{"compound": "COS on an otherwise clean Co(0001) surface", "system": "molecular adsorption, coverage 1.19 nm⁻²", "method": "rev-vdW-DF2", "remark": "at best metastable, as a reacted form is lower in r2SCAN+rVV10", "minimum S-Co distance between adsorbate S and surface Co [angstrom]": 2.31}
{"compound": "SOCl2/CoSi2(111), clean surface, Si-Co-Si trilayer termination", "system": "molecular adsorption, coverage 0.91 nm⁻²", "method": "r2SCAN+rVV10", "remark": "at best metastable, as a reacted form is lower in r2SCAN+rVV10", "minimum S-Co distance between adsorbate S and surface Co [angstrom]": 2.08, "largest change in S-Cl bond length on adsorption [angstrom]": 0.035, "largest change in S-O bond length on adsorption [angstrom]": 0.007}